Q: What does LDA give for a neutral Si-on-Ni antisite in Mg2Ni3Si in R-3m (24-atom cell, from the pure elements)?
A: The defect formation energy is 0.63 eV.

Task: estimate the r²SCAN result for rhombohedral ordered Ge₀.₅₆₂₅Si₀.₄₃₇₅ in R3m.
Answer: a 3.935 Å and unit cell dimension c 77.08 Å

Q: What does GGA-PBEsol give for a neutral Au vacancy defect in tetragonal La₂AuCu₂ in P4/mbm (30 atoms per supercell, pure elements as reference)?
A: The defect formation energy is 2.18 eV.

Q: What does r2SCAN+SOC give for hexagonal Hf₃Ti₃Ge₂Si in P6̄2m?
A: The electronic density of states near the Fermi level (within about 0.2 eV) is 0.479 states/eV per atom.

Task: estimate the HSE result for a (001)-oriented surface of orthorhombic discandium trisulfide in Fddd (21.8 Å thick film).
Answer: electron affinity (EA) 3.93 eV

Q: What does r²SCAN give for triclinic Cu₇GaAl₄ in P1̄?
A: The electronic density of states near the Fermi level (within about 0.4 eV) is 0.211 states/eV per atom.

Q: What does BEEF-vdW give for a substitutional S impurity at the I site in monoclinic MgH₄O₂I₂ in C2/m (substituted fraction x = 1/6) (remark: doubtful: it includes the strain energy of another functional's geometry)?
A: The energy of substitution is 1.95 eV.

Task: estimate the r2SCAN+D3(BJ) result for a sheet of Re2SeTe3 in P-1 (2 layers).
Answer: electron affinity (EA) 3.97 eV